PBEsol predicts that O diffusion along the coincidence interface of Rh(111) with Ti-terminated TiN(111) (matched at 16:13 surface cells, rotated by 13.9°, TiN strained by -0.4% and -0.4%) (remark: the same calculation in r2SCAN missed its lab check; an idealized interface) has a migration barrier of the interstitial O (along [-101]) of 1.29 eV and a migration barrier of the interstitial O (along [1-21]) of 1.29 eV.

r2SCAN predicts that O diffusion along the coincidence interface of Rh(111) with Ta-terminated WC-type TaN(0001) (matched at 16:13 surface cells, rotated by 13.9°, TaN strained by 1.5% and 1.5%) (remark: this method missed its lab check; an idealized interface) has a migration barrier of the interstitial O (along [-101]) of 2.50 eV and a migration barrier of the interstitial O (along [1-21]) of 2.50 eV.

RPBE predicts that O diffusion along the Σ13 (31-40)[0001] symmetric tilt grain boundary in hcp Ru (remark: the same calculation in r2SCAN missed its lab check) has a migration barrier of the interstitial O (along [0001]) of 0.78 eV and a migration barrier of the interstitial O (along [5-720]) of 1.52 eV.

r2SCAN predicts that O diffusion along the Σ3 (110) twist grain boundary in bcc Mo (remark: this method missed its lab check) has a migration barrier of the interstitial O (along [1-12]) of 0.97 eV and a migration barrier of the interstitial O (along [1-1-1]) of 1.05 eV.

r2SCAN predicts that O atom migration along the coincidence-matched Cu(111)/TiN(111) heterointerface with N-terminated TiN (coincidence-site match of 4:3 surface cells, θ = 30°, TiN strain -2.4%, -2.4%) (remark: this method missed its lab check; an idealized interface) has a migration barrier of the interstitial O (along [-101]) of 0.53 eV and a migration barrier of the interstitial O (along [1-21]) of 0.53 eV.

RPBE gives O diffusion along the fcc Cu Σ3[1-10](111) STGB (remark: the same calculation in r2SCAN missed its lab check) a migration barrier of the interstitial O (along [1-10]) of 0.52 eV and a migration barrier of the interstitial O (along [11-2]) of 0.52 eV.

r2SCAN+rVV10 gives bulk diffusion of O in Rh (remark: the same calculation in r2SCAN missed its lab check) a migration barrier of the interstitial O of 1.55 eV.

r2SCAN predicts that O diffusion along the coincidence interface of Mo(110) with Ti-terminated TiN(111) (matched at 14:13 surface cells, rotated by 0.8°, TiN strained by 0.2% and -2.7%) (remark: this method missed its lab check; an idealized interface) has a migration barrier of the interstitial O (along [-111]) of 1.74 eV and a migration barrier of the interstitial O (along [1-12]) of 1.74 eV.

RPBE gives O diffusion along the coherent interface of Rh(111) with Ru(0001) (matched at 1:1 surface cells, rotated by 0°, Ru strained by -0.6% and -0.6%) (remark: the same calculation in r2SCAN missed its lab check; an idealized interface) a migration barrier of the interstitial O (along [-101]) of 1.34 eV and a migration barrier of the interstitial O (along [1-21]) of 1.34 eV.

r2SCAN predicts that O diffusion along the fcc Al Σ3[1-10](112) STGB (remark: this method missed its lab check) has a migration barrier of the interstitial O (along [1-10]) of 0.54 eV and a migration barrier of the interstitial O (along [11-1]) of 1.12 eV.